Computed values

DFT-r2SCAN predicts that CoNiSi4 in P4/mmm (remark: doubtful: it includes the strain energy of another functional's geometry) has a formation energy of -0.43 eV per atom. DFT-PBE gives monoclinic TaMoAs2 in P2_1/m, monoclinic a formation energy of -0.34 eV per atom. WC predicts that triclinic Li4TeSeO6 in P1, triclinic (2 + 2 superlattice) (remark: doubtful: it includes the strain energy of another functional's geometry) has a formation energy of -1.56 eV per atom. MACE-MPA-0 (machine-learned potential) gives trigonal AlB2N3 in P3m1, trigonal a formation energy of -0.96 eV per atom. PET-OMat-S (machine-learned potential) gives orthorhombic PbTiN2 in Ima2, orthorhombic a formation energy of -0.64 eV per atom. r²SCAN+D3(BJ)-ATM gives KLiTaNbO6 in R3 (1 + 1 superlattice) a formation energy of -2.83 eV per atom. PET-OMat-S (machine-learned potential) predicts that trigonal CoRhNi2Cu2 in P3m1, trigonal (2 + 2 superlattice) has a formation energy of 0.08 eV per atom. DFT-PBE gives trigonal FeZnSb2 in P-3m1, trigonal (remark: doubtful: it includes the strain energy of another functional's geometry) a formation energy of 0.05 eV per atom. DFT-PBE predicts that monoclinic AlInGa2Sb4 in Pm, monoclinic (1 + 1 superlattice) (remark: doubtful: it includes the strain energy of another functional's geometry) has a formation energy of -0.12 eV per atom. DFT-PBE predicts that CoNiSSe in P-6m2 (2 + 2 superlattice) has a formation energy of -0.21 eV per atom. rSCAN predicts that orthorhombic Y2Al2SiGe in Amm2, orthorhombic (1 + 1 superlattice) (remark: doubtful: it includes the strain energy of another functional's geometry) has a formation energy of -0.72 eV per atom. DFT-PBE predicts that CuAu-ordered GaInSb2 has a formation energy of -0.13 eV per atom. AM05 predicts that monoclinic ZrTiSiGe in P2_1, monoclinic (2 + 2 superlattice) (remark: doubtful: it includes the strain energy of another functional's geometry) has a formation energy of -0.85 eV per atom. DFT-PBEsol gives orthorhombic TaVCo6 in Cmme, orthorhombic (2 + 2 superlattice) a formation energy of -0.16 eV per atom. DFT-PBE gives tetragonal BaZnNF in P4/nmm, tetragonal a formation energy of -1.46 eV per atom. DFT-PBE predicts that tetragonal Hf2GeSiO8 in I-4, tetragonal has a formation energy of -2.86 eV per atom. DFT-r2SCAN predicts that tetragonal NaAgCl2 in P4/nmm, tetragonal (2 + 2 superlattice) has a formation energy of -1.36 eV per atom. DFT (LDA) predicts that orthorhombic SnSi2Ge3 in Imm2, orthorhombic has a formation energy of 0.05 eV per atom. DFT-PBEsol gives monoclinic K4BrClI2 in Cm, monoclinic (1 + 1 superlattice) (remark: doubtful: it includes the strain energy of another functional's geometry) a formation energy of -1.75 eV per atom. DFT-PBEsol predicts that monoclinic Zr2TaTiSi4 in Pm, monoclinic (1 + 1 superlattice) has a formation energy of -0.85 eV per atom. DFT-PBE predicts that tetragonal HfFeNi in P-4m2, tetragonal (2 + 2 superlattice) has a formation energy of -0.38 eV per atom. DFT-PBE gives rhombohedral GaAlAsSb in R3m, rhombohedral (remark: doubtful: it includes the strain energy of another functional's geometry) a formation energy of -0.27 eV per atom. PET-OMat-S (machine-learned potential) predicts that orthorhombic Ta2AsP in Imm2, orthorhombic has a formation energy of -0.72 eV per atom. PBE+D3(BJ) predicts that trigonal In2AlGaSSe3 in P3m1, trigonal (2 + 2 superlattice) has a formation energy of -0.56 eV per atom. rVV10 predicts that trigonal Nb2Ta2S3Te3Se2 in P3m1, trigonal has a formation energy of -0.71 eV per atom. r²SCAN+D4 predicts that a nanosheet of bismuth sulphide (Bi2S3) has a formation energy of -0.44 eV per atom. PET-OMAD-S (machine-learned potential) gives orthorhombic ScVSi2 in Pmn2_1, orthorhombic a formation energy of -0.66 eV per atom. DFT-PBEsol gives tetragonal Al2AsBi in P-4m2, tetragonal a formation energy of -0.11 eV per atom. DFT (LDA) predicts that trigonal HfTiNb2C2N2 in P3m1, trigonal (1 + 1 superlattice) has a formation energy of -1.28 eV per atom. revPBE gives monoclinic InAlO3 in Cm, monoclinic a formation energy of -1.97 eV per atom. MACE-MPA-0 (machine-learned potential) predicts that Pd2Fe2CoPtNi2 in Pmmm (1 + 1 superlattice) has a formation energy of -0.08 eV per atom. DFT-PBE gives ScInO3 in P3m1 (1 + 1 superlattice) (remark: doubtful: it includes the strain energy of another functional's geometry) a formation energy of -2.41 eV per atom.